| Crystal | Symmetry | Method | Shear modulus G [GPa] | Young's modulus of elasticity [GPa] |
|---|---|---|---|---|
| Ta2W2As | P4/nmm | r2SCAN meta-GGA | 100 | 245 |